First-principles data

compound  system  method  remark  result
CHCHCHCHCHCHCHC adsorbate on the aluminum-terminated (001) face of θ-CuAl₂  -  rev-vdW-DF2  -  net Bader charge on the adsorbate -4.53 e; work function change on adsorption (one adsorbate per 1.46 nm²) 0.14 eV; highest harmonic wavenumber of the adsorbate 3014 cm-1
1,2,4-triazole adsorbed on amorphous SiO2 with 4.1 Si-CH3 per nm²  0.69 intact molecules per nm²  r²SCAN+rVV10  one small patch, and a learned potential made the glass  net Bader charge on the adsorbate 0.01 e; vacuum level shift on adsorption 0.27 eV